Computed values

## TaSi4C5 (R3m, no. 160), N replacing C (site 3 of 5), 1 of 20 replaced
GFN1-xTB (tight binding) results
density of states within about 0.4 eV of the Fermi level: 0.226 states/eV per atom

## TlBi2 (P6/mmm, no. 191)
rSCAN results
density of states within about 0.4 eV of the Fermi level: 0.409 states/eV per atom

## ThAu2 (P6/mmm), neutral Au-on-Th antisite, 36-atom cell
PBEsol results
density of states within about 0.4 eV of the Fermi level: 0.686 states/eV per atom

## HfZr2N3 (P-3m1, no. 164), Nb replacing Zr (site 2 of 3), doped with 25% niobium
PBEsol results
density of states within about 0.4 eV of the Fermi level: 0.329 states/eV per atom

## AgCuAl2 (P-6m2), In substituting for Ag, 11.1% In
PBE results
density of states within about 0.4 eV of the Fermi level: 0.316 states/eV per atom

## Li3Ag3Sn2 (Pmmm)
PBE results
density of states within about 0.4 eV of the Fermi level: 0.318 states/eV per atom

## beta-Ti3Au
rev-vdW-DF2 results
density of states within about 0.4 eV of the Fermi level: 1.104 states/eV per atom

## Ni7Si4 (P-6m2, no. 187), Pt replacing Ni (next to 3 Si), 1 of 21 replaced
PBE results
density of states within about 0.4 eV of the Fermi level: 0.497 states/eV per atom

## R8 germanium (R-3, no. 148)
GFN1-xTB (tight binding) results
density of states within about 0.4 eV of the Fermi level: 0.144 states/eV per atom

## niobium monoxide (Pm-3m, no. 221)
PBE results
density of states within about 0.4 eV of the Fermi level: 0.390 states/eV per atom

## Pd3RuPt2Si3 (Amm2, no. 38)
PBE results
density of states within about 0.4 eV of the Fermi level: 0.482 states/eV per atom

## β-brass (CuZn) (Pm-3m, no. 221)
PBE results
density of states within about 0.4 eV of the Fermi level: 0.250 states/eV per atom
Drude plasma energy (mean over directions): 9.585 eV
resistivity times mean free path, ρλ (mean over directions): 7.256 10⁻¹⁶ Ω m²

## TaWMo2 (P2/m, no. 10)
PBEsol results
density of states within about 0.4 eV of the Fermi level: 0.466 states/eV per atom

## GaNb4Se8 (F-43m), Te substituting for Se (3-fold site), 3.12% Te
r2SCAN results
remark: doubtful: the cells may differ in a second way, such as a distortion that only some of them made, so their differences needn't come from the stated change
density of states within about 0.4 eV of the Fermi level: 0.393 states/eV per atom

## cubic Laves phase ZrMo2
PBEsol results
density of states within about 0.4 eV of the Fermi level: 0.623 states/eV per atom

## Fe3Sn (Fm-3m, no. 225), Pb replacing Sn, 1 of 8 replaced
PBEsol results
density of states within about 0.4 eV of the Fermi level: 0.890 states/eV per atom
spin polarisation near the Fermi level: -37.61 %
net spin moment of the cell: 49.62 μB
largest spin moment on one atom: 2.566 μB

## Co4Al3Fe (Im-3m, no. 229), Mo replacing Fe, 1 of 4 replaced
r2SCAN results
density of states within about 0.4 eV of the Fermi level: 0.329 states/eV per atom
spin polarisation near the Fermi level: 49.75 %
net spin moment of the cell: 18.03 μB
largest spin moment on one atom: 2.905 μB

## TiMoN (P3m1, no. 156), neutral antisite Ti on the Mo sublattice, supercell size: 27 atoms
PBEsol results
density of states within about 0.4 eV of the Fermi level: 0.444 states/eV per atom

## gold (I4/mmm, no. 139), at a (001) biaxial strain of +1.6%
PBE results
remark: doubtful: the k-mesh, or the interpolation on it, may be too coarse
density of states within about 0.4 eV of the Fermi level: 0.260 states/eV per atom

## SnSiGe2S4Se4 (Pm, no. 6), neutral antisite Sn on the S sublattice (next to 2 Ge and 1 Si), supercell size: 24 atoms
PBE+D3(BJ) results
density of states within about 0.4 eV of the Fermi level: 0.242 states/eV per atom

## TaWMoSi6 (Fmm2, no. 42), neutral Si vacancy (next to 1 Mo, 5 Si, 3 Ta and 1 W), supercell size: 27 atoms
PBEsol results
remark: doubtful: the average over energy may be far from the value at the Fermi level itself, and can even change the other way
density of states within about 0.4 eV of the Fermi level: 0.374 states/eV per atom

## Mg6CuSb (Amm2, no. 38)
LDA results
density of states within about 0.4 eV of the Fermi level: 0.352 states/eV per atom

## Si7C3Ge4 (Imm2, no. 44), Ga replacing Si (site 6 of 7), doped with 7.14% gallium
PBEsol results
density of states within about 0.4 eV of the Fermi level: 0.125 states/eV per atom

## TaMoS4 (P-6m2, no. 187)
PBE results
remark: doubtful
density of states within about 0.4 eV of the Fermi level: 0.324 states/eV per atom